Calculated properties

## SrCoAl₂ in Cmcm
DFT-r2SCAN results
E_form: -0.25 eV per atom

## CaLaSn₄ in F4̄3m
r²SCAN+SOC results
E_form: -0.42 eV per atom

## Mn₂Au₅Si in Pbam
DFT (LDA) results
remark: doubtful: it includes the strain energy of another functional's geometry
E_form: 0.16 eV per atom

## ZrCoNi in Cmcm
MACE-MPA-0 (machine-learned potential) results
E_form: -0.33 eV per atom

## ordered ZrNbAl₀.₅Ga₀.₅ in Imma
DFT-PBEsol results
E_form: -0.37 eV per atom

## Ga4Al2P3As3 in Pm
r²SCAN+D3(BJ) results
remark: doubtful: it includes the strain energy of another functional's geometry
E_form: -0.53 eV per atom

## ordered InTe₀.₅Se₀.₅ in Ima2
PET-MAD-S 1.6 (machine-learned potential) results
E_form: -0.47 eV per atom

## CoNi₂Pd in P4/mmm
MACE-MPA-0 (machine-learned potential) results
E_form: 0.02 eV per atom

## PbHg₂SnS₄ in Pmmm
DFT-r2SCAN results
remark: doubtful
E_form: -0.29 eV per atom

## Cu₂CdSiS₄ in Ama2
PET-OMat-S (machine-learned potential) results
E_form: -0.38 eV per atom

## Sr₂Pd₃CuBi₄ in P4̄m2
DFT-HSE06 results
E_form: -0.65 eV per atom

## BaY2Hg4 in Immm
DFT-HSE06 results
E_form: -0.55 eV per atom

## H₄CrNBr₃ in P6₃
DFT-PBEsol results
E_form: -0.67 eV per atom

## Ti₂MoPt in P4/mmm
DFT-HSE06 results
E_form: -0.68 eV per atom

## MnFe₃Al₄ in P4/mmm
DFT-HSE06 results
remark: doubtful: it relaxed to a cell whose proportions differ from the given one's by over 8%
E_form: -0.16 eV per atom

## WSn₄S₈Se₂ in P3m1
OFR2 results
remark: doubtful: it includes the strain energy of another functional's geometry
E_form: -0.45 eV per atom